Computed values

compound & symmetry & case & functional & theoretical E_gap [eV] \\
\hline
ordered W0.5Mo0.5 & Cmmm & (001) plane strained biaxially by +2% & r2SCAN meta-GGA & 0.0 \\
Li3La & P4/mmm & - & r2SCAN meta-GGA & 0.0 \\